## AuAsO4 (space group C2/c), F on O's site, site 8f at 0.02 0.23 0.07
HSE06 hybrid DFT results
transition level above valence band (+1/0): 1.81 eV
transition level below conduction band (+1/0): 1.90 eV
transition level above valence band (0/-1): 3.05 eV
transition level below conduction band (0/-1): 0.67 eV

## Mg2RhPd (space group Fm-3m), neutral Rh vacancy defect (v_Rh), under rhodium-rich conditions
r2SCAN meta-GGA results
formation energy: 0.93 eV

## (110)-oriented MnGa2Se4 surface (space group P-42m), half a plane of MnSe2 termination above Se
r²SCAN+rVV10 results
surface energy: 0.66 J/m2

## Zn4(P2S6)3 (space group C2/m), Cl on S's site, site 8j at 0.08 0.35 0.34, in the growth that favours it most
r²SCAN+rVV10 with HSE06 band edges results
formation energy with Fermi level at valence band top (charge +1): -0.15 eV
formation energy with Fermi level at valence band top (charge 0): 1.34 eV
formation energy with Fermi level at valence band top (charge -1): 2.92 eV